Computed values

| compound | space group | theory | result |
|---|---|---|---|
| Ba2Te2S5 | P-1 | r2SCAN+rVV10 | elastic modulus c45 -0.1 GPa; elastic modulus c46 0.7 GPa; elastic modulus c56 3.4 GPa |
| Ca2MnN3 | C2/c | r2SCAN shifted to the HSE06 gap | refractive index n along [010] at λ = 589 nm 3.32; n (λ = 589 nm, E at 28° to c) 3.42; refractive index at 589 nm for light polarized at 26° to a 3.88 |